Simulation summary

tetragonal SnGe3 [P-4m2], under biaxial strain of +2% in the (110) plane; r2SCAN; average DOS within approximately ±0.2 eV of the Fermi level 0.036 states/eV per atom; E(ε) − E(0) 6.852 meV/atom; average in-plane normal stress (+ tensile, − compressive) 2.101 GPa
Ni2MnGa [Fm-3m], +1% biaxial strain in the (001) plane; WC; average DOS within approximately ±0.2 eV of the Fermi level 0.699 states/eV per atom; ⟨vF⟩ 4.130 10⁵ m/s; spin polarization around the Fermi energy -32.84 %; maximum local spin moment 3.335 μ_B; vs measured: unstrained Ni2MnGa (L2_1, Fm-3m): ordered moment = 2.74 μB (for Mn, extrapolated to 0 K by fit, polarised neutron scattering)